Simulation summary

When the Al_Zn defect in Cd₂ZnSe₃ in Imm2, no. 44 is calculated with r2SCAN+rVV10 with HSE06 band edges, the transition level above valence band (+1/0) is 1.69 eV and the transition level below conduction band (+1/0) is 0.02 eV. When the Mg_Al defect in CdAl₄Sb₄S in R3m, no. 160 (Wyckoff site 3a, x = 0, y = 0, z = 0.39) is calculated with r2SCAN+rVV10 with HSE06 band edges (remark: further charges may be stable), the transition level above valence band (0/-1) is 0.10 eV and the transition level below conduction band (0/-1) is 1.25 eV. We ran DD-RSH-CAM on the F_Te defect in Cd₂TeSe in I-42d, no. 122 and found that its transition level above valence band (+1/-1) is 1.74 eV and its transition level below conduction band (+1/-1) is 0.14 eV. We ran r2SCAN+rVV10 with HSE06 band edges on the F_Se defect in Mg₄TeSe₃ in R3m, no. 160 (Wyckoff site 3a, x = 0, y = 0, z = 0.81) and found that its transition level above valence band (+1/0) is 1.84 eV, its transition level below conduction band (+1/0) is 0.61 eV, its transition level above valence band (0/-1) is 2.11 eV and its transition level below conduction band (0/-1) is 0.34 eV. We ran DD-RSH-CAM on the F_O defect in rh-indium(III) oxide and found that its transition level above valence band (+1/0) is 3.69 eV and its transition level below conduction band (+1/0) is 0.02 eV. We ran r2SCAN with HSE06 band edges on the Li_Ca defect in Ca₃Ga₂N₄ in C2/c, no. 15 (atomic position 4e: 0, 0.1, 0.25) and found that its transition level above valence band (0/-1) is 0.03 eV and its transition level below conduction band (0/-1) is 3.15 eV. We ran HSE06 hybrid DFT on the v_Be defect in ZnBe₂Se₃ in Cc, no. 9 (Wyckoff site 4a, x = 0.0, y = 0.25, z = 0.5) and found that its transition level above valence band (-1/-2) is 1.03 eV and its transition level below conduction band (-1/-2) is 2.50 eV. We ran r2SCAN with HSE06 band edges on the Znᵢ defect in CdZn₃O₄ in Pmn2₁, no. 31 (remark: further charges may be stable) and found that its transition level above valence band (+2/+1) is 1.89 eV, its transition level below conduction band (+2/+1) is 0.09 eV, its transition level above valence band (+1/0) is 1.96 eV and its transition level below conduction band (+1/0) is 0.02 eV. When Ga on Ti's site next to interstitial H in rutile TiO2 in P42/mnm is calculated with HSE06 hybrid DFT (remark: sensitive to the host's soft mode), the transition level above valence band (0/-1) is 3.16 eV and the transition level below conduction band (0/-1) is 0.22 eV. When the Ac_Zr defect in Cs₂Ac₂ZrSe₆ in C2/m, no. 12 is calculated with DD-RSH-CAM, the transition level above valence band (+1/-1) is 0.49 eV and the transition level below conduction band (+1/-1) is 2.88 eV. When K vacancy in KF·2H2O in Pmc21 is calculated with r2SCAN+rVV10 with HSE06 band edges (remark: further charges may be stable), the transition level above valence band (0/-1) is 2.88 eV and the transition level below conduction band (0/-1) is 4.39 eV. We ran HSE06 hybrid DFT on the Nᵢ defect in Sr₃P₆O₆N₈ in P-3, no. 147 (remark: further charges may be stable) and found that its transition level above valence band (-1/-3) is 2.31 eV and its transition level below conduction band (-1/-3) is 3.70 eV. When the C_O defect in Al₁₁O₁₅N in P1, no. 1 (Wyckoff site 1a, x = 0.78, y = 0.74, z = 0.99) is calculated with r2SCAN with HSE06 band edges, the transition level above valence band (+1/0) is 2.33 eV, the transition level below conduction band (+1/0) is 3.63 eV, the transition level above valence band (0/-1) is 2.56 eV, the transition level below conduction band (0/-1) is 3.40 eV, the transition level above valence band (-1/-2) is 3.82 eV and the transition level below conduction band (-1/-2) is 2.14 eV. We ran HSE06 hybrid DFT on Mg on Cu's site in Sr2CuO2Br in R-3m and found that its transition level above valence band (+1/0) is 2.74 eV, its transition level below conduction band (+1/0) is 1.44 eV, its transition level above valence band (0/-1) is 3.70 eV and its transition level below conduction band (0/-1) is 0.48 eV. We ran DD-RSH-CAM on Sn on In's site in Ca3InP3 in Pnma (remark: further charges may be stable) and found that its transition level above valence band (+1/-1) is 1.46 eV and its transition level below conduction band (+1/-1) is 0.36 eV. When O vacancy in Sr3Sc2O6 in I4/mmm (site 8g at 0 0.5 0.08) is calculated with HSE06 hybrid DFT (remark: further charges may be stable), the transition level above valence band (+2/+1) is 2.93 eV, the transition level below conduction band (+2/+1) is 1.12 eV, the transition level above valence band (+1/0) is 3.59 eV and the transition level below conduction band (+1/0) is 0.46 eV. We ran r2SCAN with HSE06 band edges on the Hᵢ defect in triclinic magnesium pyroborate and found that its transition level above valence band (+1/-1) is 4.28 eV and its transition level below conduction band (+1/-1) is 2.90 eV. When the Hᵢ defect in wurtzite aluminum nitride in P6₃mc, no. 186 is calculated with PBE0, the transition level above valence band (+1/-1) is 3.61 eV. When the Si_As–Si_As complex in zinc-blende gallium(III) arsenide is calculated with r2SCAN meta-GGA, the transition level above valence band (0/-1) is 0.08 eV and the transition level above valence band (-1/-2) is 0.25 eV. When the v_Ti defect in Ti₂Ir₂BiAs in Pm, no. 6 (1b (0.61, 0.5, 0.88)) is calculated with DD-RSH-CAM (remark: further charges may be stable), the transition level above valence band (+1/0) is 0.16 eV, the transition level below conduction band (+1/0) is 0.86 eV, the transition level above valence band (0/-1) is 0.18 eV, the transition level below conduction band (0/-1) is 0.84 eV, the transition level above valence band (-1/-2) is 0.24 eV and the transition level below conduction band (-1/-2) is 0.78 eV. We ran DD-RSH-CAM on the Ni_V defect in SrVO₂(SeO₃)F in Pbca, no. 61 and found that its transition level above valence band (+2/+1) is 1.34 eV, its transition level below conduction band (+2/+1) is 5.01 eV, its transition level above valence band (+1/0) is 2.19 eV, its transition level below conduction band (+1/0) is 4.16 eV, its transition level above valence band (0/-2) is 4.23 eV and its transition level below conduction band (0/-2) is 2.11 eV. We ran HSE06 hybrid DFT on the Seᵢ defect in MgHgSe₂ in P3m1, no. 156 and found that its transition level above valence band (+2/+1) is 0.32 eV, its transition level below conduction band (+2/+1) is 0.82 eV, its transition level above valence band (+1/0) is 0.44 eV and its transition level below conduction band (+1/0) is 0.70 eV. When the C_P defect in orthorhombic silicon phosphide in Cmc2₁, no. 36 (Wyckoff site 4a, x = 0, y = 0.11, z = 0.35) is calculated with r2SCAN+rVV10 with HSE06 band edges, the transition level above valence band (0/-1) is 0.91 eV and the transition level below conduction band (0/-1) is 0.97 eV. We ran DD-RSH-CAM on the Li_Hg defect in HgCdS₂ in Pna2₁, no. 33 and found that its transition level above valence band (+1/-1) is 0.53 eV and its transition level below conduction band (+1/-1) is 1.17 eV. When the N_Se defect in KAuSe in Cmcm, no. 63 is calculated with r2SCAN+rVV10 with HSE06 band edges, the transition level above valence band (0/-1) is 1.64 eV and the transition level below conduction band (0/-1) is 1.10 eV. We ran HSE06 hybrid DFT on Mg on Al's site in InAlAs2 in R3m and found that its transition level above valence band (0/-1) is 0.04 eV and its transition level below conduction band (0/-1) is 1.34 eV. We ran r2SCAN meta-GGA on Bi on Ge's site next to interstitial O in diamond-cubic Ge in Fd-3m (remark: the host may rearrange around Bi_Ge–O_i(-1)) and found that its transition level above valence band (+1/-1) is 0.53 eV. We ran r2SCAN with HSE06 band edges on N on C's site in Be2C in Fm-3m and found that its transition level above valence band (+1/0) is 1.89 eV and its transition level below conduction band (+1/0) is 0.02 eV. We ran r2SCAN with HSE06 band edges on the F_S defect in Li₂SrGeS₄ in I-42m, no. 121 and found that its transition level above valence band (+1/-1) is 2.04 eV and its transition level below conduction band (+1/-1) is 1.21 eV. When the S_P defect in Ag₂Cd₃P₁₀ in R3m, no. 160 (9b (0.18, 0.82, 0.24)) is calculated with r2SCAN with HSE06 band edges, the transition level above valence band (+1/0) is 1.21 eV, the transition level below conduction band (+1/0) is 0.32 eV, the transition level above valence band (0/-1) is 1.23 eV and the transition level below conduction band (0/-1) is 0.29 eV. We ran r2SCAN meta-GGA on Si on Sc's site next to a vacancy of Sc in cubic Sc2O3 in Ia-3 and found that its transition level above valence band (-2/-4) is 4.84 eV. We ran HSE06 hybrid DFT on the N_O defect in TlHCO₂ (thallium(I) formate) in Pnna, no. 52 and found that its transition level above valence band (+1/0) is 1.15 eV, its transition level below conduction band (+1/0) is 3.26 eV, its transition level above valence band (0/-1) is 1.89 eV and its transition level below conduction band (0/-1) is 2.52 eV.